Au5Mn2Sb (I4/mmm) by PBEsol+DMFT => max. long-lived d moment (PM state) 3.883 μB, instantaneous d-shell moment (maximum over sites) 3.970 μB